DFT results

Within r2SCAN+rVV10, the band of the rock of CH2 bonded to C and Zn (one mode per cell) at the reacting site after the step O-H* + ZnEt2 → O-ZnEt* + C2H6 on hydroxylated monoclinic HfO2(-111), with 2.3 terminal OH and 2.3 bridging OH per nm² (1.3 nm² cell) (remark: the product may have lower forms) is found to have a portion of the band attributable to the stated motion of 58 %.

Within r2SCAN+rVV10, the band of the bend of NH bonded to Hf and N (mixed with the Hf-N stretch of NH bonded to Hf and N; the lower in wavenumber of 2 such; one mode per cell) at the reacting site after the step O-HfCl3* + N2H4 → O-HfCl2(NHNH2)* + HCl (earlier: HfCl4 binds at O-H and loses Cl as HCl) on α-cristobalite SiO2(101) with 4.9 single silanols per nm² (1.6 nm² cell) (remark: the product may have lower forms; less sure, as it couples to atoms that were held) is found to have a portion of the band attributable to the stated motion of 51 %.

Within r2SCAN+rVV10, the band of the bend of NH bonded to Mo and N (mixed with the rock of NH2 bonded to N; the higher in wavenumber of 2 such; one mode per cell) at the reacting site after the step N-MoF5* + N2H4 → N-MoF4(NHNH2)* + HF (earlier: MoF6 binds at N-H and loses F as HF; one surface proton had also moved) on β-Si3N4(0001) with 6.0 NH2 and 6.0 NH per nm² (1.5 nm² cell) (remark: the product may have lower forms) is found to have a portion of the band attributable to the stated motion of 47 %.

Within r2SCAN+rVV10, the band of the bend of NH bonded to Al and Hf (the higher in wavenumber of 2 such; one mode per cell) at the reacting site after the step N-H* + Hf(NEtMe)4 → N-Hf(NEtMe)3* + HNEtMe on AlN(10-10) passivated with one NH2 group on every outermost Al and one H atom on every outermost N (0.9 nm² surface cell) (remark: noisy force constants; the product may have lower forms) is found to have a portion of the band attributable to the stated motion of 71 %.

Within r2SCAN+rVV10, the band of the rock of CH3 bonded to C (mixed with the C-C stretch of CH3 bonded to C; one mode per cell) at the reacting site after the step EtSH → SEt* + H* (EtSH dissociates at a bond to H) on Cu(111) with no preadsorbed species (0.9 nm² surface cell) (remark: the product may have lower forms) is found to have a portion of the band attributable to the stated motion of 55 %.

Within r2SCAN+rVV10, the band of the symmetric Al-O stretch of O bonded to two Al and Hf (mixed with the Hf-O stretch of O bonded to two Al and Hf; skeletal bend at Al bonded to six O; one mode per cell) at the reacting site after the step O-H* + Hf(OMe)4 → O-Hf(OMe)3* + MeOH on hydroxyl-covered (0001) face of alpha-Al2O3 with 15.3 bridged OH groups/nm² (1.4 nm² surface cell) (remark: the product may have lower forms; less sure, as it couples to atoms that were held) is found to have a portion of the band attributable to the stated motion of 32 %.

The band of the rock of CH3 bonded to Si (the highest in wavenumber of 3 such; 3 modes per cell) at the reacting site after the step O-H* + SiMe3(NMe2) → O-SiMe3* + HNMe2 on (0001) facet of hexagonal wurtzite ZnO hydroxylated to 5.6 bridging OH sites per nm² (1.1 nm² surface cell) was studied in r2SCAN+rVV10 (remark: the slab has an unscreened polarization field; the product may have lower forms), where its portion of the band attributable to the stated motion equals 74 %.

The band of the Si-Si stretch of SiH bonded to two Cl and Si (mixed with the motion of the slab's own bonds; symmetric Si-Cl stretch of Cl bonded to Si; one mode per cell) at the reacting site after the step SiH2Cl2(g) → SiHCl2* + H* (at two neighbouring top atoms (bare Si and bare Si)) on otherwise H-saturated Si(111) surface (1.2 nm² surface cell) was studied in r2SCAN+rVV10 (remark: the product may have lower forms; less sure, as it couples to atoms that were held), where its portion of the band attributable to the stated motion equals 40 %.